* an O vacancy with added N near the interface of amorphous SiO2 on amorphous InGaZnO4 (model 2), 0.5 Å into the amorphous SiO2 from interface 2: HISS (remark: one site in one model; includes a wider rearrangement of the stack; the passivant doesn't stay bonded at the defect; an unsure charge correction; not checked against measurements) binding energy (positive if bound) relative to a free N atom (Fermi level at the VBM of amorphous InGaZnO4) 7.32 eV